Simulation summary

Q: What does MACE-MPA-0 (machine-learned potential) give for Ba2ZrRuO6 (Fm-3m) (at 1.5 GPa)?
A: The V/N is 14 Å³/atom.

Task: estimate the PET-OMat-S (machine-learned potential) result for cubic NdGa$_3$ (Pm$\bar{3}$m, no. 221).
Answer: V/N 21 Å³/atom